PBEsol predicts that polar o-ZrO2 with 18.8% of the cations replaced by Ti (zero external stress, single Zr26Ti6O64 SQS cell, concerted ferroelectric switching via tetragonal geometry) (remark: not checked against measurements) has a switching barrier of 31.2 meV per formula unit, an energy of the reversed state relative to the start, with the dopants left in place of -1.4 meV per formula unit and a spontaneous polarization (half the charge switched along c) of 52.0 μC/cm².